First-principles data

We ran DFT-HSE06 on the Fe interstitial in GaAs (neutral charge state, spin magnetic moment 2 μB) and found that its distance between Fe and its 4 nearest Ga neighbours is 2.50 Å, its Fe–Ga stretching force constant for the 4 nearest Ga neighbors is 2.5 eV/Å², its distance between Fe and its 6 nearest As neighbours is 2.85 Å and its Fe–As stretching force constant for the 6 nearest As neighbors is 1.1 eV/Å².